First-principles data

Y₃Sc₄ (space group C2/m) was studied in r²SCAN, where its total magnetic moment per atom equals 0.08 μ_B/atom.
Within r²SCAN, HfNiCuAl (space group P6₃mc) is found to have an absorption cross section per unit volume of a small sphere in water from 400 to 700 nm of 11 μm²/μm³ and an absorption cross section per unit volume of a small sphere in water from 700 to 1350 nm of 7.5 μm²/μm³.